DFT results

crystal & system & functional & remark & result \\
\hline
H-decorated N dangling bond at an Si–N–Si site close to the Si2N2O-on-Si(001) interface & a-Si2N2O side of interface 1, d = 0.4 Å & r2SCAN & one site in one model; one charge is only metastable; a lower structure may be missing; the same calculation in HSE06 missed its lab check & thermodynamic transition level ε(+1/0) relative to the Si valence band maximum -0.65 eV \\
Si-site vacancy near SiO2 on Si(001), model #3 & depth 4.8 Å in Si (interface 2), site coordinated by 4 Si & HSE06 & one site in one model; one charge is only metastable; a nearby site is lower; a lower state of another sort isn't counted; the defect moves or rebonds away from this site; the carrier is trapped on other atoms nearby; not converged with the cell's size; this method missed its lab check & thermodynamic transition level ε(-1/-2) relative to the Si valence band maximum 1.28 eV; EC − Et (-1/-2, Si) -0.15 eV; (-1/-2) charge transition level above the a-SiO2 VBM 5.43 eV; CTL (-1/-2) depth below the a-SiO2 CBM 2.04 eV \\
O vacancy near the interface in Hf0.5Zr0.5O2/SiO2/Si(001) & 2.3 Å into the amorphous SiO2 from interface 3, the second interface of SiO2 with Hf0.5Zr0.5O2, at a site bonded to 2 Si & HSE06 & one site in one model; a metastable level; includes a wider rearrangement of the stack; not converged with the cell's size; this method missed its lab check & thermodynamic transition level ε(+2/+1) relative to the Si valence band maximum 1.02 eV; EC − Et (+2/+1, Si) 0.11 eV; (+2/+1) charge transition level above the a-Hf0.5Zr0.5O2 VBM 4.31 eV; CTL (+2/+1) depth below the a-Hf0.5Zr0.5O2 CBM 1.00 eV; (+2/+1) charge transition level above the a-SiO2 VBM 4.84 eV; CTL (+2/+1) depth below the a-SiO2 CBM 2.63 eV \\
a Si vacancy with added 2 H near the interface of Si3N4 on Si(001) & 3.8 Å into the Si from interface 1 & r2SCAN & one site in one model; the same calculation in HSE06 missed its lab check & thermodynamic transition level ε(+1/0) relative to the Si valence band maximum 0.17 eV; thermodynamic transition level ε(0/-1) relative to the Si valence band maximum 0.57 eV \\
dangling bond on a silicon atom with two nitrogen and one oxygen nearest neighbors, in the vicinity of the Si4O5N2/Si(001) interface & a-Si4O5N2 side of interface 1, d = 1.9 Å & r2SCAN & one site in one model; the same calculation in HSE06 missed its lab check & thermodynamic transition level ε(+1/0) relative to the Si valence band maximum 0.69 eV \\
three-coordinated Si defect (2 × Si, 1 × O neighbors) near the interface of Si(001) with a SiO2/HfO2 stack, SiO2 next to the Si & 0.5 Å above the lower Si(001)/SiO2 interface, in the Si, interface 4 & HISS & one site in one model; the same calculation in HSE06 failed its lab check & thermodynamic transition level ε(+1/0) relative to the Si valence band maximum 0.35 eV \\
threefold-coordinated Si defect (bonded to three Si) to which Cl is added, near the interface of Al2O3 on (001)-oriented Si & d = 0.9 Å into Si, interface 1: upper Si(001)/Al2O3 & HISS & one site in one model; one charge is only metastable; a lower structure may be missing; the passivant doesn't stay bonded at the defect; the defect moves or rebonds away from this site; the same calculation in HSE06 missed its lab check & thermodynamic transition level ε(-1/-2) relative to the Si valence band maximum 1.56 eV \\
O vacancy with added 2 H near the interface of HfO2 on Si(001) & 0.3 Å into the amorphous HfO2 from interface 1, the upper (001) face of Si against HfO2 & HSE06 & one site in one model; the passivant doesn't stay bonded at the defect; its depth differs with its charge; this method missed its lab check & thermodynamic transition level ε(+2/0) relative to the Si valence band maximum 0.70 eV \\